RbAg2AuS2 [C2/m] by DFT (r2SCAN) -> CBM effective mass 0.43 m_0